Computed values

- second intermediate in the aqueous cleavage of the Si-O bond of SiF3-OHf(OH)3 (a cluster model of a silicate of Hf) by acid hydrolysis with H3O⁺, 3 further explicit waters, etchant at 1 mol/L, associative path; at this point: adduct: B3LYP-D4/C-PCM Si-O bond distance (bond to the leaving group) 1.797 Å
- monoclinic zirconium dioxide, Ge<sub>Zr</sub>-Ge<sub>Zr</sub> complex, q = -2: DFT-r2SCAN QTAIM charge of a single O atom 3.8 Å away from the defect centre -1.30 e, QTAIM charge of a single O atom 3.9 Å away from the defect centre -1.31 e, QTAIM charge of a single Zr atom 4.0 Å away from the defect centre 2.65 e, QTAIM charge of a single O atom 4.4 Å away from the defect centre -1.32 e, QTAIM charge of a single Zr atom 4.4 Å away from the defect centre 2.66 e, QTAIM charge of a single O atom 4.9 Å away from the defect centre -1.30 e
- Ge–Ge bond-breaking reaction between water and Ge(GeH<sub>3</sub>)<sub>3</sub>-GeH<sub>3</sub> (a cluster representing germanium) under aqueous conditions with H<sub>3</sub>PO<sub>4</sub> as the assisting species, with 3 extra water molecules treated explicitly, 1 mol L⁻¹ etchant, direct pathway involving no adduct: ωB97M-V/C-PCM//B3LYP-D4 (remark: this method missed its lab check; ωB97M-V's barriers for Ge and SiGe are far above those from measured etch rates) overall free-energy barrier ΔG‡ (25 °C, largest climb from the reactants or any earlier minimum) 196.4 kJ/mol, log10 of the pseudo-first-order Eyring rate constant per bond in s⁻¹ at 25 °C and 1 mol/L etchant -21.6
- interstitial In atom in the vicinity of the a-Al<sub>2</sub>O<sub>3</sub>/a-InGaZn<sub>4</sub>O<sub>7</sub> interface, 4.5 Å into the amorphous Al2O3 from interface 2, bonded to 6 O at charge +3, bonded to 1 Al + 1 O at charge +1: DFT-HSE06 (remark: one site in one model; shallow levels aren't counted) stable charge state q for any E<sub>F</sub> in the a-InGaZn<sub>4</sub>O<sub>7</sub> gap 3 e
- hexagonal La2O3 (P-3m1), Hf on La's site next to Hf on La's site, charge +1, spin 1/2, about C1 symmetry, nucleus: La with 7 O at 2.39 to 2.63 Å, 4.01 Å from the atom with the most spin: DFT-HSE06 (remark: this charge is never the stable one; the isotropic part lacks core polarization) eigenvalue of the ¹³⁹La hyperfine interaction tensor with the smallest absolute value 19.0 MHz, intermediate-magnitude principal value of the ¹³⁹La hyperfine tensor 19.9 MHz, eigenvalue of the ¹³⁹La hyperfine interaction tensor with the largest absolute value 21.0 MHz
- α-aluminum oxide, C<sub>Al</sub>-Ca<sub>Al</sub> complex, charge -3, spin 1/2, about C1 symmetry, nucleus: Al with 3 O at 1.77 to 1.86 Å and 1 C at 2.04 Å, 2.04 Å from the atom with the most spin: DFT-HSE06 (remark: the isotropic part lacks core polarization) principal ²⁷Al hyperfine coupling of smallest magnitude 19.1 MHz, intermediate-magnitude principal component of A(²⁷Al) 19.8 MHz, aluminum-27 A-tensor principal value with the largest magnitude 30.7 MHz
- gaseous W(CO)4(thf), name: tetracarbonyl(tetrahydrofuran)tungsten: G0W0@ωB97X-D3(BJ)//ωB97X-D3(BJ) (remark: not checked against measurements) binding energy of occupied level 7 counted down from the HOMO, degenerate levels counted once 13.6 eV, binding energy of occupied level 8 counted down from the HOMO, degenerate levels counted once 13.9 eV, binding energy of occupied level 9 counted down from the HOMO, degenerate levels counted once 14.0 eV, binding energy of occupied level 10 counted down from the HOMO, degenerate levels counted once 14.2 eV, binding energy of occupied level 11 counted down from the HOMO, degenerate levels counted once 14.8 eV, binding energy of occupied level 12 counted down from the HOMO, degenerate levels counted once 15.0 eV
- the reaction Ru(Me-amd)2(CO)2* → Ru(CH3NC(CH3)NCH2)(Me-amd)(CO)2* + H* on Ru(0001) precovered with 5.0 O per nm², 1.59 nm² cell, Me-amd: N,N'-dimethylacetamidinate: RPBE//rev-vdW-DF2 apparent activation energy relative to the gas-phase reactant 0.94 eV, difference in gas-referenced transition-state energy between the covered and clean surfaces (covered − clean) 1.26 eV
- gas-phase oxidative addition of SiH<sub>2</sub>Cl<sub>2</sub> at Rh(hfac)(CO)<sub>2</sub> to form RhH(SiHCl<sub>2</sub>)(hfac)(CO)<sub>2</sub>, hfac: hexafluoroacetylacetonate: ωB97X-D3(BJ) Rh partial charge in the first reactant (Hirshfeld scheme) 0.25 e, r(Si-H) for the reacting bond of reactant 2 1.47 Å, second-reactant Mayer bond order for the Si–H bond that undergoes reaction 0.94, Hirshfeld charge on Si in the second reactant 0.35 e
- product complex for the gas-phase abstraction reaction Nb(CH<sub>3</sub>O)<sub>5</sub> + NH<sub>2</sub> → Nb(CH<sub>3</sub>O)<sub>4</sub>(HCHO) + NH<sub>3</sub>, doublet state: ωB97M-V//ωB97X-D3(BJ) (remark: not checked against measurements) relative enthalpy ΔH at 298 K (isolated reactants taken as zero) -123.7 kJ/mol
- HfSiO4 (I41/amd), La on Hf's site next to interstitial H, charge -1, spin 1/2, about C1 symmetry, nucleus: Hf with 8 O at 2.10 to 2.40 Å, 4.07 Å from the atom with the most spin: DFT-HSE06 (remark: this charge is never the stable one; the isotropic part lacks core polarization) ¹⁷⁷Hf principal hyperfine coupling constant (smallest in magnitude) 18.4 MHz, intermediate-magnitude principal value of the ¹⁷⁷Hf hyperfine tensor 18.4 MHz, ¹⁷⁷Hf HFC principal value A<sub>ii</sub> (greatest in magnitude) 23.2 MHz
- third transition state in the aqueous cleavage of the Si-Si bond of Si(NH2)3-SiH3 (a cluster model of silicon-rich nitride) by HF2⁻, 3 further explicit waters, etchant at 1 mol/L, associative path; at this point: Si-Si breaks: ωB97M-V/SMD//B3LYP-D4 Wiberg bond order between the central Si and the leaving Si 0.24, partial charge on the central Si from IAO population analysis 1.79 e, intrinsic atomic orbital (IAO) charge of the departing silicon -0.26 e
- AlN(0001) surface with three F atoms per four surface Al atoms, surface Al atom (bonded to 3 N and F; 1.8 Å below the adsorbate-free surface's top heavy atom) beside intact adsorbed TiCl4, adsorbate coverage of 1.00 per nm²: HSE06 ΔSCF on r2SCAN+rVV10 geometries (remark: its lab check passed, but had no case like this; the slab has an unscreened polarization field; the slab's own field lowers the top's lines by roughly 0.55 eV against the substrate's; its calibration, in a metal, may not carry over; a bond of the surface opens) Al 2p3/2 core-level binding energy (CLBE, from the surface's pre-adsorption vacuum level, aligned to one measured peak) 80.97 eV
- Al2Sc (Fd-3m), free-standing 1.69 nm thick (110) film, 13 atomic layers, both faces Al-terminated: RPBE on rescaled r2SCAN geometries Fermi-level DOS per atom 0.663 states/(eV atom)
- amorphous HfO2 on amorphous InGaZnO4, Ga atom (bonded to 4 O at 1.82 to 1.91 Å; 3.2 Å from the defect's centre; 4.0 Å into the amorphous InGaZnO4 from the interface) at an O vacancy (charge 0; 2.4 Å into the amorphous InGaZnO4 from the interface) in a stack: r2SCAN ΔSCF on HSE06 geometries (remark: atoms' shifts narrowly missed their lab check; one small model of the interface; includes a wider rearrangement of the stack; atoms move off their sites) Ga 2p core-electron binding energy shift (ΔCEBE), zeroed at the interior average of the amorphous InGaZnO<sub>4</sub> film without the defect 0.17 eV
- Mo at the Σ7 symmetric tilt GB with (321) boundary plane and [-111] rotation axis in fcc Ir, substitutional at the most compressed Ir site, one solute per 0.83 nm²: DFT-r2SCAN (remark: this method missed its lab check) segregation energy ΔE<sub>seg</sub> from a bulk Ir substitutional site (negative if bound) -0.01 eV
- β-Si3N4 (P63/m), B on Si's site next to Mg on Si's site, charge 0, spin 1/2, about C1 symmetry, nucleus: N with 1 N at 1.44 Å, 1 Si at 1.85 Å and 1 Mg at 2.06 Å, with the most spin: DD-PBE0 on HSE06 geometries a<sub>iso</sub>(¹⁴N) 35.3 MHz, ¹⁴N anisotropic hyperfine constant b (A∥ = a + 2b) 38.8 MHz, ¹⁴N nuclear quadrupole coupling constant -6.15 MHz, site spin magnetisation (Voronoi-cell integration) 0.739 electrons
- baddeleyite-type hafnia, Co<sub>Hf</sub>, charge state -2, 3 unpaired electrons, free-carrier scattering neglected, defect concentration 1 × 10²⁰ cm⁻³, T = 300 K, RTA: PBEsol (partly with r2SCAN force constants) + T-matrix and Boltzmann transport (remark: the same calculation in r2SCAN missed its lab check on dopants that give free carriers; the defect's scattering is probably a little low; leaves out scattering by the defect's spin or reorientation; the host's anharmonic force constants fit less well than usual) phonon frequency at 50% thermal conductivity accumulation 2.1 THz, Λ<sub>ph</sub> at 50% cumulative κ<sub>ph</sub> 37 nm
- lone Pt adatom on stepped Hf(0001) at the B step (triangular microfacet): transition-state theory on r2SCAN+rVV10 with PBEsol's prefactor (remark: this method missed its lab check on barriers; the slab's magnetism may be an artefact) hopping rate per path along the step edge, at its foot, at 25 °C 3.9e+07 s⁻¹, hopping rate per path along the step edge, at its foot, at 100 °C 3.1e+08 s⁻¹, hopping rate per path along the step edge, at its foot, at 250 °C 3.4e+09 s⁻¹, hopping rate per path along the step edge, at its foot, at 400 °C 1.3e+10 s⁻¹
- As-doped CdTe (F-43m, 4.5×10²⁰ cm⁻³, 3.12% of Te sites substituted), neutral dopants in a periodic supercell, lattice constants fixed at the undoped r2SCAN+rVV10 values, without SOC: HSE06 on r2SCAN geometries (remark: not checked against measurements) depth of the Fermi level below the VBM (pristine host, same hole density, compensating jellium) 0.133 eV
- C on O's site with added F near the interface of amorphous SiO2 on amorphous InGaZnO4 (model 2), 6.6 Å into the amorphous InGaZnO4 from interface 1: DFT-HSE06 (remark: one site in one model; includes a wider rearrangement of the stack; an unsure charge correction; not checked against measurements) F binding energy with E<sub>F</sub> at the valence band edge of a-InGaZnO<sub>4</sub> (free-atom reference, positive = bound) 1.20 eV, dissociation energy for release of a free F atom, E<sub>F</sub> at midgap of a-InGaZnO<sub>4</sub> 2.51 eV
- heavily silicon-doped GaAlAs<sub>2</sub> (P-4m2) with 12.5% gallium-site substitution (1.4×10²¹ cm⁻³), ordered alloy supercell, periodic charge-neutral doping, pristine r2SCAN lattice constants, SOC not included: TASK on r2SCAN geometries (remark: not checked against measurements) energy shift on doping of the lowest component of the split conduction band minimum -0.305 eV, spectral weight of the lowest sublevel of the split CBM 47 %, shift with doping of the next-to-lowest level of the split conduction band minimum (CBM) -0.122 eV, CB-edge spectral weight in the 2nd-lowest split level 48 %
- a-Ga-Zn-O (cation ratio Ga:Zn = 2:1), O atom (bonded to 3 Ga; 3.25 Å from the defect) at an O vacancy holding one H (charge +1; as H on metal; the missing O was bonded to 2 Ga and 1 Zn; nearest metals Ga at 1.6 Å, Zn at 1.9 Å, Ga at 2.1 Å, Zn at 3.4 Å and Zn at 3.7 Å): LAK on r2SCAN geometries (remark: such values missed their lab check; a learned potential made the glass) nuclear quadrupole coupling constant C_Q of ¹⁷O 3.37 MHz
- ordered AlSb<sub>0.125</sub>As<sub>0.875</sub> (F-43m), Bi<sub>As</sub>, ordered alloy, Wyckoff position 4b, coordinated by 4 Al at an average distance of 2.48 Å: DFT-r2SCAN Bader charge on Bi for defect charge state q = 0 -1.78 e